First-principles data

r²SCAN predicts that the (100) surface of NaBa4Cu3S4F4 (P-42m) has a surface energy per unit area of 0.60 J m⁻².

r2SCAN+rVV10 gives an ordered RhIn0.8Al0.2(101) slab (#12) a surface energy per unit area of 1.67 J m⁻².

r2SCAN+rVV10 predicts that an Ag2Te2Se(101) slab (#166) has a surface energy per unit area of 0.49 J m⁻².

r²SCAN gives a MgBe2(PO4)2(11-20) slab (#146) a surface energy per unit area of 0.95 J m⁻².

r2SCAN+rVV10 gives a Na2MgCl4(311) slab (#227) (remark: perhaps lowered by a distortion) a surface energy per unit area of 0.40 J m⁻².

r²SCAN predicts that a Cu2SiO3(10-11) slab (#194) (remark: perhaps lowered by a distortion) has a surface energy per unit area of 0.66 J m⁻².

r²SCAN predicts that a LaY3Hf2Ta2N10(012) slab (#1) has a surface energy per unit area of 1.55 J m⁻².

r2SCAN+U predicts that the (110) surface of Li2FeAlO4 (Pc) (remark: may be polar) has a surface energy per unit area of 1.50 J m⁻².